Calculated properties

Calculations on orthorhombic Co₃NiSi₈ (space group Pmmm) with SCAN yield a DOS near EF (about ±0.4 eV) of 0.257 states/eV per atom. With DFT (LDA), we obtain for orthorhombic NbSn₂ (space group Fddd) (uniaxial strain ε = -1.2% along [001]) a DOS near EF (about ±0.4 eV) of 0.522 states/eV per atom.